(101)-oriented monoclinic NiCu₂Cl₆ surface (C2/m); r2SCAN+U; γ_surf: 0.04 J m⁻²
AlB2-type MnB2 (P6/mmm), (11-22) surface; r2SCAN; work function φ: 4.82 eV [experimental value: MnB2 (P6/mmm): work function = 4.13 eV (298 K)]